DFT results

compound & system & theory & remark & relative energy with respect to the ferroelectric Pca2_1 film [meV per formula unit] \\
\hline
Hf$_{0.5}$Zr$_{0.5}$O$_{2}$:N in the monoclinic P21/c phase, N on 3.12% of the anion sublattice, compensating V_O on 1.56% of sites & epitaxial constraint: polar phase (111), biaxial strain +2%, orientation of lowest energy for this phase, 1 SQS, Hf$_{16}$Zr$_{16}$O$_{61}$N$_{2}$ & r2SCAN+rVV10 & not checked against measurements & -17.9 \\
monoclinic ZrO$_{2}$, space group P21/c, doped with strontium (6.25% of cation sites) and containing 3.12% compensating oxygen vacancies & epitaxial constraint: polar phase (001), biaxial strain 0%, orientation of lowest energy for this phase, 1 SQS, Zr$_{30}$Sr$_{2}$O$_{62}$ & r²SCAN & not checked against measurements & -3.9 \\
charge-compensated Sr-doped tetragonal HfO$_{2}$ (P42/nmc) with Sr on 6.25% of cation sites and vacancies on 3.12% of O sites & epitaxial constraint: polar phase (111), biaxial strain -2%, orientation of lowest energy for this phase, 1 SQS, Hf$_{30}$Sr$_{2}$O$_{62}$ & LDA & the same calculation in r2SCAN+rVV10 missed its lab check; the tetragonal cell is distorted, and is tetragonal only on average & -40.1 \\
Pca2₁ ZrO$_{2}$ with 6.25% Er on cation sites, compensated by vacancies on 1.56% of O sites & epitaxial constraint: polar phase (111), biaxial strain -2%, orientation of lowest energy for this phase, 1 SQS, Zr$_{30}$Er$_{2}$O$_{63}$ & r2SCAN+rVV10 & not checked against measurements & -0.6 \\
tetragonal (P42/nmc) Hf0.5Zr0.5O2 with uncompensated vacancies on 1.56% of the O sites & clamped to the polar phase's (001) plane at 0% biaxial strain, in its own lowest orientation, one quasi-random Hf16Zr16O63 cell & HSE06 on r2SCAN+rVV10 geometries & the same calculation in r2SCAN+rVV10 missed its lab check & 55.9 \\
polar orthorhombic (Pca21) HfO2 with Gd on 6.25% of the cation sites and compensating vacancies on 1.56% of the O sites & clamped to the polar phase's (111) plane at +2% biaxial strain, in its own lowest orientation, one quasi-random Hf30Gd2O63 cell & GGA-PBEsol & not checked against measurements & 0.0 \\
monoclinic Hf$_{0.5}$Zr$_{0.5}$O$_{2}$, space group P21/c, doped with lutetium (6.25% of cation sites) and containing 1.56% compensating oxygen vacancies & epitaxial constraint: polar phase (111), biaxial strain 0%, orientation of lowest energy for this phase, 1 SQS, Hf$_{15}$Zr$_{15}$Lu$_{2}$O$_{63}$ & r2SCAN+rVV10 & not checked against measurements; the monoclinic phase is strongly distorted & 42.0 \\
polar orthorhombic (Pca21) HfO2 with Al on 12.5% of the cation sites and compensating vacancies on 3.12% of the O sites & clamped to the polar phase's (001) plane at 0% biaxial strain, in its own lowest orientation, one quasi-random Hf28Al4O62 cell & r²SCAN & not checked against measurements; a more distorted form of the stress-free polar phase is lower & 0.0 \\
P21/c monoclinic phase of ZrO$_{2}$ with La dopants on 6.25% of cation sites and Ta co-dopants on 6.25% & epitaxial constraint: polar phase (001), biaxial strain -2%, orientation of lowest energy for this phase, 1 SQS, Zr$_{28}$La$_{2}$Ta$_{2}$O$_{64}$ & r2SCAN+rVV10 & not checked against measurements & -6.4 \\
monoclinic ZrO$_{2}$, space group P21/c, doped with gallium (12.5% of cation sites) and containing 3.12% compensating oxygen vacancies & epitaxial constraint: polar phase (111), biaxial strain 0%, orientation of lowest energy for this phase, 1 SQS, Zr$_{28}$Ga$_{4}$O$_{62}$ & LDA & not checked against measurements; the polar phase is strongly distorted; the monoclinic phase is strongly distorted & 43.0 \\
charge-compensated Mg-doped tetragonal Hf$_{0.5}$Zr$_{0.5}$O$_{2}$ (P42/nmc) with Mg on 6.25% of cation sites and vacancies on 3.12% of O sites & epitaxial constraint: polar phase (001), biaxial strain 0%, orientation of lowest energy for this phase, 1 SQS, Hf$_{15}$Zr$_{15}$Mg$_{2}$O$_{62}$ & r²SCAN & the same calculation in r2SCAN+rVV10 missed its lab check & 12.4 \\
tetragonal (P42/nmc) Hf0.5Zr0.5O2 with Sr on 3.12% of the cation sites and compensating vacancies on 1.56% of the O sites & clamped to the polar phase's (001) plane at -2% biaxial strain, in its own lowest orientation, one quasi-random Zr16Hf15SrO63 cell & LDA & the same calculation in r2SCAN+rVV10 missed its lab check & 19.2 \\